Calculated properties

When ordered Si0.5Ge0.5 (Cm, No. 8) (+3% [100] uniaxial strain) is calculated with HSE06@PBE (remark: doubtful: the step to a band edge, which was taken from another method's bands, may not hold here), the computed electronic band gap is 0.65 eV. As measured, Si0.5Ge0.5 (alloy, amorphous) has an optical gap of 1.45 eV (film, hydrogenated a-Si,Ge:H, about 50 at.% Ge, glow discharge, Tauc plot).